[DFT-PBEsol] Lu3AlTe6 (R-3) (remark: doubtful: the gap is so narrow that the bands may be inverted): harmonic average of the effective mass of holes over crystal directions = 0.198 m_e
[DFT-r2SCAN] BaCoSn3 (I4mm), +1.2% shear strain between [110] and [001]: mean density of states in a window of roughly ±0.2 eV centred on E_F = 0.492 states/eV per atom, elastic strain energy = 0.346 meV per atom, shearing stress (τ) = 0.370 GPa
[PET-OMat-S (machine-learned potential)] Co2Ga2Ge (P-3m1), -1% (0001) biaxial strain: volume = 13.6 Å³ per atom
[DFT-HSE06] Pb2SnCdTe4 (R3m), R3m ordering, 20% unlike pairs: calculated band-gap energy = 0.57 eV